Q: What does r2SCAN+SOC give for Ta substituting for Zr in ZrIr2 (I41/amd) (1 in 8)?
A: The density of states within about 0.4 eV of the Fermi level is 0.560 states/eV per atom.

Task: estimate the rev-vdW-DF2 result for SnVSe4 (P2/m, monoclinic).
Answer: magnetic moment 0.11 μB per atom

Task: estimate the PBEsol result for the (10-11) surface plane of Ni7Nb6 (R-3m, rhombohedral) (thickness t = 8.2 Å).
Answer: surface energy 2.83 J/m²

Q: What does PBEsol give for a C-on-N substitution (site 2 of 8) in ordered In0.25Al0.75N (Pm, monoclinic) (1-in-16 replacement)?
A: The theoretical widest gap near the Fermi level is 1.998 eV and the theoretical gap between filled and empty levels is 0.000 eV.

Q: What does r2SCAN give for IrCo5V2Ti4 (Cm, monoclinic)?
A: The magnetic moment is 0.66 μB per atom.

Q: What does PET-MAD-S 1.6 (machine-learned potential) give for CdHg3Te4 (Pmn21)?
A: The volume is 35.5 Å³ per atom.

Task: estimate the rVV10 result for a freestanding sheet of BiSb2GaSe6 (Cm, monoclinic) (N = 2 layers).
Answer: theoretical band gap 0.44 eV

Task: estimate the r2SCAN result for AgPd2La3 (R-3c, rhombohedral).
Answer: lattice constant a 7.778 Å and lattice constant c 19.65 Å